First-principles data

According to DFT (PBE), Fe substituting for Cr in LaCrO3 (R-3c) (1 in 6) has an a-axis lattice constant of 5.570 Å, a unit cell dimension c of 13.34 Å, a mean dopant–neighbour distance over the 6 closest atoms of 2.029 Å and an atomic volume change ΔΩ/Ω_0 of 0.590 %.
According to HSE06@PBE, a (001)-oriented diamond cubic Si surface (d_slab = 12.2 Å, hydrogen termination) has a calculated smallest direct gap of 1.731 eV. Experimentally, bulk Si (Fd-3m) has a smallest direct gap of 3.4 eV (298 K, at Γ).